DFT results

DD-RSH-CAM gives the point defect $\mathrm{Zn_{C}}$ in diamond (carbon) a nearest-neighbour distance d$_{NN}$ of Zn (neighbour: C), charge +1 of 1.82 angstrom, a displacement of Zn from the lattice site in charge state +1 of 0.00 angstrom, a nearest-neighbour distance d$_{NN}$ of Zn (neighbour: C), charge 0 of 1.78 angstrom, a displacement of Zn from the lattice site in charge state 0 of 0.05 angstrom, a nearest-neighbour distance d$_{NN}$ of Zn (neighbour: C), charge -1 of 1.78 angstrom and a displacement of Zn from the lattice site in charge state -1 of 0.04 angstrom.